Calculated properties

At the DFT (PBE) level, TiV2NbSi8 in Pmm2 shows a formation energy of -0.4 eV per atom.